First-principles data

Fe3Ni (R-3m) | LAK | density of states within about 0.2 eV of the Fermi level: 0.490 states/eV per atom | mean Fermi velocity: 5.006 10⁵ m/s | spin polarisation near the Fermi level: -54.40 % | largest spin moment on one atom: 2.802 μB
Ni2W (C2/m) | HSE06 | density of states within about 0.2 eV of the Fermi level: 0.505 states/eV per atom | shear modulus (Hill average): 101.3 GPa | Young's modulus (Hill average): 269.8 GPa | Poisson's ratio (Hill average): 0.332 | longitudinal speed of sound in a polycrystal: 5.406 km/s | transverse speed of sound in a polycrystal: 2.712 km/s
IrCo3TaTi (R3m) | PBEsol | density of states within about 0.2 eV of the Fermi level: 1.464 states/eV per atom | spin polarisation near the Fermi level: -2.03 % | largest spin moment on one atom: 0.351 μB
Sn2SiC (R3m) | WC (remark: doubtful) | density of states within about 0.2 eV of the Fermi level: 0.343 states/eV per atom
PdYbAs (P-62m), at 6 GPa | HSE06 (remark: doubtful: the pseudopotential, basis or grid may have caused an error) | density of states within about 0.2 eV of the Fermi level: 0.336 states/eV per atom
CoPdO2 delafossite, +1.5% shear strain between [1-100] and [0001] | PBEsol | density of states within about 0.2 eV of the Fermi level: 0.163 states/eV per atom | mean Fermi velocity: 5.254 10⁵ m/s | energy relative to the unstrained cell: 0.435 meV/atom | shear stress: 0.923 GPa
YO3 (Cmcm) | r²SCAN | density of states within about 0.2 eV of the Fermi level: 0.153 states/eV per atom
Sn4Cu3Au (C2/m), -2.4% biaxial strain in the (100) plane, other dimensions held | PBEsol | density of states within about 0.2 eV of the Fermi level: 0.305 states/eV per atom | energy relative to the unstrained cell: 16.47 meV/atom | mean in-plane stress, positive in tension: -5.839 GPa
PdAu2 (C2/m), -3.6% uniaxial strain along [010], other dimensions held | r²SCAN | density of states within about 0.2 eV of the Fermi level: 0.317 states/eV per atom | uniaxial stress, positive in tension: -7.812 GPa
Lu4CTe3 (Cmmm) | BLYP | density of states within about 0.2 eV of the Fermi level: 0.340 states/eV per atom
MoTi4 (R-3m) | HSE06 | density of states within about 0.2 eV of the Fermi level: 0.542 states/eV per atom | shear modulus (Hill average): 51.09 GPa | Young's modulus (Hill average): 137.1 GPa | elastic constant C11: 209.2 GPa | elastic constant C12: 105.0 GPa | elastic constant C13: 102.1 GPa
Cu2Ag (I4/mmm) | r²SCAN | density of states within about 0.2 eV of the Fermi level: 0.270 states/eV per atom | mean Fermi velocity: 10.76 10⁵ m/s | energy relative to the P63/mmc structure: -106.8 meV/atom
Cu3PS4 (P-43m) | vdW-DF-cx (remark: doubtful: the average over energy may be far from the value at the Fermi level itself, and can even change the other way) | density of states within about 0.2 eV of the Fermi level: 0.215 states/eV per atom
Cu5Ni3 (P4mm), +2% uniaxial strain along [110], other dimensions held | LDA | density of states within about 0.2 eV of the Fermi level: 0.953 states/eV per atom
NiRu5W2 (Amm2), +1% biaxial strain in the (001) plane | r²SCAN | density of states within about 0.2 eV of the Fermi level: 0.654 states/eV per atom | energy relative to the unstrained cell: 5.056 meV/atom | mean in-plane stress, positive in tension: 5.830 GPa
Al5Ni4Ti (P4/mmm), +2% biaxial strain in the (001) plane, other dimensions held | TPSS | density of states within about 0.2 eV of the Fermi level: 0.512 states/eV per atom | energy relative to the unstrained cell: 9.719 meV/atom | mean in-plane stress, positive in tension: 6.296 GPa